Computed values

We ran DFT-r2SCAN on the (Sn_Zn + Zn_Sn) defect complex in zinc orthostannate (space group Cmmm) (charge: 0) (remark: ends as another defect, in which an exchanged atom lies far from the site that it was given; Another defect let the crystal relax to a form that is 15 meV per atom lower, so the crystal is unstable at 0 K, and these numbers are for the undistorted form) and found that its antisite pair formation energy (nearby sites) is 0.03 eV.